Compound, Symmetry, Theory, Volume [Å³ per atom]
K2MnI6, "P2_1/c, #14", r²SCAN+U+rVV10, 37.5